DFT results

r²SCAN + spin-orbit coupling predicts that valence-band holes in NaZn(SO₄)F (C2/c) has a S (600 K, doping 1e+18 cm⁻³) of 820 μV K⁻¹, a S (600 K, doping 1e+19 cm⁻³) of 621 μV K⁻¹, a S (600 K, doping 1e+20 cm⁻³) of 423 μV K⁻¹ and a S (600 K, doping 1e+21 cm⁻³) of 224 μV K⁻¹.
r²SCAN + spin-orbit coupling predicts that valence-band holes in BaCuAs (P6̄m2) (remark: The undoped crystal's own electrons and holes change the coefficient by 10 μV/K or more up to 10¹⁸ per cm³ at 300 K, up to 10¹⁹ at 600 K and up to 10²⁰ at 900 K, and the second set's often at heavier doping and lower temperature too. Those values hang on the gap, and on giving electrons and holes the same relaxation time. r2SCAN usually makes a gap too narrow. HSE06 gives these bands a gap of 0.55 eV) has a S (600 K, doping 1e+18 cm⁻³) of 108 μV K⁻¹, a S (600 K, doping 1e+19 cm⁻³) of 125 μV K⁻¹, a S (600 K, doping 1e+20 cm⁻³) of 132 μV K⁻¹ and a S (600 K, doping 1e+21 cm⁻³) of 50 μV K⁻¹.